When a Ga atom (neighbours O at 1.83, 1.83 and 1.86 Å; H at 1.63 Å; nearest metal Zn at 3.09 Å; 1.63 Å from the defect) at an O vacancy holding two H (charge 0; as two H on metals; the missing O was bonded to 1 Ga and 2 Zn; nearest metals Zn at 1.7 Å, Ga at 2.2 Å, Zn at 2.6 Å, Zn at 3.3 Å and Ga at 3.7 Å) in a-InGaZnO$_{4}$ at a low density of 5.53 g/cm³ is calculated with r2SCAN (remark: such values missed their lab check; a learned potential made the glass; includes a lasting rearrangement of the glass), the ⁷¹Ga QCC (C_Q) is 7.2 MHz and the asymmetry η$_{Q}$ of the quadrupole coupling tensor is 0.82.